Computed values

We ran r2SCAN on the (0001) surface of Zr2Tl2N (P-3m1) and found that its vacuum work function is 4.38 eV.